DFT results

## Ta2O5 (tantalum pentoxide) (Cmmm), +1.5% biaxial strain in the (001) plane
PBE results
longest O–X distance (X = first-shell neighbor): 2.264 angstrom
lattice strain Δd/d_0 of the (001) planes: -0.163 %

## Li4ZrTiSi2O10 (P4mm)
RPBE results
electron band mass: 2.04 m_e